First-principles data

1. ScPd (space group #63), (110) face, thickness t = 9.4 Å: r²SCAN+D3(BJ)-ATM D(E) averaged from about 0.2 eV below to about 0.2 eV above EF 0.787 states/eV per atom
2. UCrO4 (space group #14), (001) face, thickness t = 10.7 Å: PBEsol+SOC largest atomic spin magnetic moment 2.707 Bohr magnetons, maximum absolute site-resolved orbital moment m_orb 0.887 Bohr magnetons
3. Cd3HgS4 (space group Pm): PBEsol hole conductivity effective mass (directional harmonic mean) 0.195 m_e, energy of mixing ΔE_mix (reference states: CdS and HgS, both in space group R3m) 2.104 meV per atom
4. FrGaP (space group #71), (100) face, thickness t = 7.7 Å: HSE06 E_vac − E_CBM 2.2 eV
5. chalcopyrite MgGeP2, Mg-site Pd, on 1 of 8 sublattice sites: M06-SX calculated electronic gap between occupied and empty levels 0.858 eV
6. PuOBr (space group #129), (100) face, thickness t = 10.1 Å: PBEsol largest atomic spin magnetic moment 4.291 Bohr magnetons
7. Zn2CrAl3O8 (space group #166), neutral Zn-on-Al antisite defect, calculated in a cell of 28 atoms: LDA calculated largest gap near EF 1.637 eV, calculated electronic gap between occupied and empty levels 0.000 eV
8. Cs3RbPd2H8 (space group P-4): PBEsol aggregate shear-wave velocity VS 1.202 km s⁻¹, elastic Debye temperature θD 142.1 K
9. U2Co2Al (space group #127), (100) face, thickness t = 3.5 Å: r2SCAN (remark: doubtful) D(E) averaged from about 0.2 eV below to about 0.2 eV above EF 0.500 states/eV per atom, electron spin polarization in an energy window around EF 20.28 %, largest atomic spin magnetic moment 2.027 Bohr magnetons
10. Hf4Fe (space group #87), (100) face, thickness t = 11.5 Å: PBEsol calculated band gap 0.0 eV
11. Cd4SiSe6 (space group #9), Si-site In, on 1 of 4 sublattice sites: HSE06 calculated largest gap near EF 0.753 eV, calculated electronic gap between occupied and empty levels 0.000 eV, largest atomic spin magnetic moment 0.335 Bohr magnetons [measured: undoped Cd4SiSe6 (Cc): band gap 1.74 eV (single crystal, direct, photocurrent quantum yield spectra)]
12. Ni3CuAl4 (space group #47), neutral Al vacancy (next to 4 Cu and 4 Ni), calculated in a cell of 32 atoms: HSE06 D(E) averaged from about 0.4 eV below to about 0.4 eV above EF 0.264 states/eV per atom
13. Y8GaP3Se4 (space group R-3m), neutral Se-on-P antisite, 32-atom cell: r2SCAN average nearest-neighbor outward relaxation at the defect site 0.077 Å, largest displacement magnitude among host-lattice atoms 0.088 Å
14. SrPdP (space group #198), Pd-site In, on 1 of 8 sublattice sites: r²SCAN+rVV10 D(E) averaged from about 0.4 eV below to about 0.4 eV above EF 0.378 states/eV per atom
15. Cs2AgCuO4 (space group #38), (010) face, thickness t = 7.8 Å: HISS calculated smallest direct gap 3.579 eV
16. FeCo5 (space group #65): r2SCAN D(E) averaged from about 0.2 eV below to about 0.2 eV above EF 0.606 states/eV per atom, electron spin polarization in an energy window around EF -57.68 %, largest atomic spin magnetic moment 2.959 Bohr magnetons
17. Be8PO7 (space group Cc), middle pair: HSE06 calculated largest gap near EF 3.959 eV, calculated electronic gap between occupied and empty levels 1.859 eV, cell spin magnetic moment 2 Bohr magnetons, largest atomic spin magnetic moment 0.324 Bohr magnetons
18. TlCuBiCl6 (space group #5), (100) face, thickness t = 10.4 Å: HSE06 VBM depth below vacuum 7.7 eV
19. LaV2Si2C (space group #123), neutral vanadium vacancy, calculated in a cell of 24 atoms: HSE06 (remark: doubtful: the cells may be in different spin or electronic states, so their differences needn't come from the stated change) D(E) averaged from about 0.4 eV below to about 0.4 eV above EF 0.281 states/eV per atom
20. Fe2Ni3Cu (space group P4/mmm), (110) surface, 10.5 Å film: r2SCAN work function 4.6 eV
21. Ba2MgGa3Al4 (space group P-4m2), neutral Al vacancy (site 2 of 3), 30-atom cell, from the pure elements: r2SCAN E_form 0.9 eV
22. Co2PtNi2 (space group #166): PBEsol calculated band gap 0.0 eV
23. Au4Sn2Bi3 (space group #12), (110) face, thickness t = 7.9 Å: PBEsol work function 4.3 eV
24. LiBaGaP2 (space group #12), (110) face, thickness t = 7.6 Å: r2SCAN VBM depth below vacuum 4.0 eV